DFT results

According to HSE, the V_Si defect in 3C-carborundum [#216] (3C polytype, charge -1, spin 3/2, about Td symmetry, nucleus: C with 4 Si at 1.88 to 1.91 Å, 2.96 Å from the atom with the most spin, mean of 12 alike) has a ¹³C hyperfine tensor eigenvalue with the smallest absolute value of 3.62 MHz, a middle principal component of the carbon-13 HFC tensor (ordered by magnitude) of 3.64 MHz, a principal ¹³C hyperfine coupling constant of largest magnitude of 7.23 MHz and a core-polarization contribution to the ¹³C isotropic hyperfine coupling constant of -1.13 MHz.
According to HSE, Cl on C's site in C [Fd-3m] (charge -2, spin 1/2, about Cs symmetry, nucleus: C with 4 C at 1.53 to 1.55 Å, 2.34 Å from the atom with the most spin, mean of 2 alike) has a ¹³C hyperfine tensor eigenvalue with the smallest absolute value of 34.7 MHz, a middle principal component of the carbon-13 HFC tensor (ordered by magnitude) of 34.9 MHz, a principal ¹³C hyperfine coupling constant of largest magnitude of 42.5 MHz and a core-polarization contribution to the ¹³C isotropic hyperfine coupling constant of -1.59 MHz.